hcp Fe: calculated and measured properties

Density
- calculated, r2SCAN meta-GGA: 7.62 g/cm³
- expt.: 8.28 g/cm³ (ϵ (hcp), 300 K, high-pressure phase, extrapolated to zero pressure)

Bulk modulus
- calculated, r2SCAN meta-GGA: 147 GPa
- expt.: 165 GPa (hcp, high-pressure phase, zero-pressure value)
- expt.: 160 GPa (hcp (ε), approximate; high-pressure phase, extrapolated to zero pressure, compression equation of state)
- expt.: 163 GPa (hcp, 298 K, Vinet EoS fit, extrapolated to zero pressure, high-pressure X-ray diffraction)
- expt.: 169.7 GPa (hcp, equation-of-state fit extrapolated to zero pressure, X-ray diffraction compression)